compound  space group  case  method  result
MgCrPCl  R3m  -  PBE+D3(BJ)  calculated density 3.167 g/cm3; mean nearest-neighbor separation 2.489 angstrom; cell parameter a 3.698 angstrom; c lattice constant 18.95 angstrom; average distance from the Cr site to its 3 nearest neighbors 2.356 angstrom
Bi₂Te₂Se  -  freestanding sheet, isotropic in-plane strain of +1.5%  DFT (LDA)  harmonic average of the effective mass of holes over crystal directions 0.559 m₀; strain-induced change in total energy 2.933 meV atom⁻¹; mean in-plane stress (σ_xx + σ_yy)/2 (negative in compression) 1.148 N/m
TiSi  Cmmm  -  PBE+SOC  density of states within about 0.2 eV of the Fermi energy 0.543 states/eV per atom
Zr₁₀Ge₇  P3̄1m  -  DFT (PBEsol)  calculated density 7.306 g/cm3; mean nearest-neighbor separation 2.723 angstrom; cell parameter a 8.121 angstrom; c lattice constant 5.654 angstrom; avg. 1NN shell distance (Ge site) 2.978 angstrom